Computed values

α-AlF3(01-12) at its sixfold site, reaction Al(tfac)* + F* + Htfac(g) → Al(tfac)2* + HF(g) (tfac = trifluoroacetylacetonate) at a top Al atom (originally bonded to 6 F), 1.92 nm² cell
functional: rev-vdW-DF2//r²SCAN+rVV10
remark: not checked against measurements; a state may be metastable
energy change on ligand uptake: 0.28 eV

HfF4(-111), reaction Hf(acac)* + F* + Sn(acac)2(g) → Hf(acac)2* + SnF(acac)(g) at a top Hf atom (originally bonded to 6 F), 1.78 nm² cell
functional: HSE06-D3(BJ)//r²SCAN+rVV10
remark: not checked against measurements
energy change on ligand uptake: -0.73 eV

fluorine-terminated m-ZrO₂(1̄11) with a F surface density of 18.0 nm⁻², reaction Zr(tfac)3* + F* + Htfac(g) → Zr(tfac)4* + HF(g) (tfac = trifluoroacetylacetonate) at a top Zr atom (originally bonded to 6 F; already out on the surface, 6.4 Å from its lattice site), on a reconstructed surface, cell area 1.33 nm²
functional: HSE06-D3(BJ)//r²SCAN+rVV10
remark: not checked against measurements; a state may be metastable; crowded by its periodic images; includes a rearrangement of the surface; the surface has many rebuilt forms, and lower ones may exist; the surface is metastable, as it has a lower form
energy change on ligand uptake: 0.35 eV

GaF3(01-12) at its fivefold site, reaction Ga* + NMe3(g) → Ga(NMe3)* at a top Ga atom (originally bonded to 5 F), 2.01 nm² cell
functional: HSE06-D3(BJ)//r²SCAN+rVV10
remark: not checked against measurements
energy change on ligand uptake: -1.86 eV

ZnF2(110), reaction Zn* + DME(g) → Zn(DME)* (DME = 1,2-dimethoxyethane) at a top Zn atom (originally bonded to 5 F), 1.65 nm² cell
functional: rev-vdW-DF2//r²SCAN+rVV10
remark: not checked against measurements
energy change on ligand uptake: -1.69 eV

CuCl (110), reaction Cu* + Cl* + Hdmae(g) → Cu(dmae)* + HCl(g) (dmae = 2-dimethylaminoethoxide) at a top Cu atom (originally bonded to 3 Cl), 1.60 nm² surface cell
functional: ωB97M-V//r²SCAN+rVV10
remark: not checked against measurements; the whole slab distorted, so it may not be the real surface
energy change on ligand uptake: 0.38 eV

InF₃ (011̄2), reaction In(CH3CN)* + CH3CN(g) → In(CH3CN)2* at a top In atom (originally bonded to 6 F), 1.17 nm² surface cell
functional: ωB97M-V//r²SCAN+rVV10
remark: not checked against measurements; a state may be metastable
energy change on ligand uptake: 0.00 eV

LaCl₃ (101̄0), reaction LaBr2* + Cl* + HBr(g) → LaBr3* + HCl(g) at a top La atom (originally bonded to 8 Cl), 1.96 nm² surface cell
functional: r²SCAN+rVV10
remark: not checked against measurements
energy change on ligand uptake: -0.02 eV

GaN(0001) with F:Ga(top) = 3:4, reaction Ga* + F* + Si(CH3)3(OCH3)(g) → Ga(OCH3)* + SiF(CH3)3(g) at a top Ga atom (originally bonded to 3 N and 3 F), 1.40 nm² surface cell
functional: RPBE//r²SCAN+rVV10
remark: not checked against measurements; the polar slab has an unscreened field
energy change on ligand uptake: -0.76 eV

clean NiO(100) slab, reaction NiCl2* + PMe3(g) → NiCl2(PMe3)* at a top Ni atom (originally bonded to 5 O), 1.38 nm² surface cell
functional: rev-vdW-DF2//r²SCAN+rVV10
remark: not checked against measurements
energy change on ligand uptake: -1.66 eV

CuCl₂ (001), reaction Cu* + PF3(g) → Cu(PF3)* at a top Cu atom (originally bonded to 4 Cl), 1.67 nm² surface cell
functional: RPBE//r²SCAN+rVV10
remark: not checked against measurements; a lower magnetic state may exist; a state may be metastable; its electronic state is in doubt
energy change on ligand uptake: 0.81 eV

CuBr(110), reaction Cu* + Br* + Hhfac(g) → Cu(hfac)* + HBr(g) at a top Cu atom (originally bonded to 3 Br), 1.78 nm² cell
functional: RPBE//r²SCAN+rVV10
remark: not checked against measurements; a state may be metastable; the whole slab distorted, so it may not be the real surface
energy change on ligand uptake: 1.75 eV